Calculated properties

Q: What does r2SCAN+SOC give for Rh5Fe2Mo (No. 139)?
A: The orbital moments (spins along c, Fe) is 0.057 μB and the orbital moments (spins along a, Fe) is 0.062 μB.

Task: estimate the r2SCAN+SOC result for AlFe3Ge (No. 166).
Answer: orbital moments (spins along c, Fe) 0.058 μB and orbital moments (spins along a, Fe) 0.053 μB

Task: estimate the r2SCAN+SOC result for MnCrTa (No. 74).
Answer: orbital moments (spins along [1 0 0.11], Ta) 0.003 μB, orbital moments (spins along [1 0 0.11], Cr) -0.033 μB, orbital moments (spins along [1 0 0.11], Mn) -0.010 μB, orbital moments (spins along [−0.22 0 1], Ta) 0.004 μB, orbital moments (spins along [−0.22 0 1], Cr) -0.020 μB and orbital moments (spins along [−0.22 0 1], Mn) 0.003 μB

Task: estimate the r2SCAN+SOC result for Cr2Ba3H12 (No. 164).
Answer: orbital moments (spins along c, Cr) -0.018 μB and orbital moments (spins along a, Cr) -0.018 μB

Task: estimate the r2SCAN+SOC result for Pt5FeAs (No. 123).
Answer: orbital moments (spins along b, Fe) 0.044 μB and orbital moments (spins along c, Fe) 0.031 μB

Task: estimate the r2SCAN+SOC result for CoCrP2 (No. 26).
Answer: orbital moments (spins along a, Cr) 0.012 μB and orbital moments (spins along b, Cr) 0.003 μB

Task: estimate the r2SCAN+SOC result for InMn3C (No. 221).
Answer: orbital moments (spins along c, Mn) 0.009 μB, orbital moments (spins along c, C) -0.003 μB, orbital moments (spins along a, Mn) 0.009 μB and orbital moments (spins along a, C) 0.000 μB

Task: estimate the r2SCAN+SOC result for Al5CoCr (No. 123).
Answer: orbital moments (spins along c, Cr) -0.004 μB, orbital moments (spins along c, Co) 0.017 μB, orbital moments (spins along a, Cr) -0.008 μB and orbital moments (spins along a, Co) 0.016 μB

Task: estimate the r2SCAN+SOC result for FeLaP2 (No. 129).
Answer: orbital moments (spins along [1 −1 0], Fe) 0.079 μB and orbital moments (spins along [110], Fe) 0.065 μB

Task: estimate the r2SCAN+SOC result for Pt3Ni4V (No. 139).
Answer: orbital moments (spins along c, V) -0.013 μB, orbital moments (spins along c, Ni) 0.014 μB, orbital moments (spins along [110], V) -0.008 μB and orbital moments (spins along [110], Ni) 0.003 μB

Task: estimate the r2SCAN+SOC result for V6CrMn (Amm2).
Answer: orbital moments (spins along c, Cr) -0.005 μB, orbital moments (spins along c, Mn) 0.010 μB, orbital moments (spins along a, Cr) -0.006 μB and orbital moments (spins along a, Mn) 0.011 μB

Q: What does r2SCAN+SOC give for CoLa2Ge (No. 11)?
A: The orbital moments (spins along [1 0 −0.39], Co) is 0.089 μB.

Task: estimate the r2SCAN+SOC result for C16H20Cl2FeMnN6O2 (No. 2).
Answer: orbital moments (spins along [−0.79 1 0.07], Mn) 0.003 μB and orbital moments (spins along [−0.20 −0.28 1], Mn) 0.004 μB

Task: estimate the r2SCAN+SOC result for Mn2AuC (R-3m).
Answer: orbital moments (spins along c, Mn) 0.015 μB, orbital moments (spins along c, C) -0.001 μB, orbital moments (spins along a, Mn) -0.012 μB and orbital moments (spins along a, C) -0.002 μB

Q: What does r2SCAN+SOC give for C14 Be2Cr?
A: The orbital moments (spins along c, Cr) is -0.007 μB and the orbital moments (spins along a, Cr) is -0.008 μB.

Task: estimate the r2SCAN+SOC result for Pd5V (No. 38).
Answer: orbital moments (spins along [0 1 −0.07], V) 0.033 μB and orbital moments (spins along a, V) 0.025 μB